{"compound": "GeSi11", "space_group": "Pmm2", "method": "DFT-PBEsol", "bulk modulus B_0 [GPa]": 92}
{"compound": "Ca2TiSnO6", "space_group": "P4/mmm", "method": "SevenNet-0 (machine-learned potential)", "lowest zone-center optical phonon frequency (negative if imaginary) [cm-1]": -209.9}
{"compound": "Ba2SnTiO6", "space_group": "P4mm", "system": "+1.5% shear strain between [001] and [100]", "method": "DFT (LDA)", "CBM effective mass [m0]": 0.50}
{"compound": "HfSn2S5Se", "space_group": "P3m1", "method": "PBE+D3(BJ)", "ΔH_f [eV atom⁻¹]": -0.88}